r²SCAN+U run on PdNiNa2F8 [Cmmm] finished: mean atomic volume = 13.1 Å^3/atom
r²SCAN+rVV10 run on C16H10N4O4 [P-1] finished: mean atomic volume = 10.6 Å^3/atom
r²SCAN run on In2Pt4Ba3 [C2/m] finished: mean atomic volume = 26.7 Å^3/atom
r²SCAN run on Rh5La [Imma] finished: mean atomic volume = 17.3 Å^3/atom
r²SCAN+rVV10 run on Cs2HfI5Cl [I4mm] finished: mean atomic volume = 41.7 Å^3/atom
r²SCAN+U run on Li3FeVP2O10H2 [P1] finished: mean atomic volume = 9.7 Å^3/atom
r²SCAN run on RuCo2ScC [P4/mmm] finished: mean atomic volume = 11.9 Å^3/atom
r²SCAN run on Zn7Cu2 [P-31m] finished: mean atomic volume = 13.3 Å^3/atom
r²SCAN run on Pd3Ca2P4 [I4/mmm] finished: mean atomic volume = 18.1 Å^3/atom
r²SCAN+U run on TlV(SO4)2 [P-3] finished: mean atomic volume = 14.2 Å^3/atom
r²SCAN run on PaCa2N3 [Immm] finished: mean atomic volume = 15.2 Å^3/atom
r²SCAN+U run on Li4MnFe3(BO3)4 [P1] finished: mean atomic volume = 9.8 Å^3/atom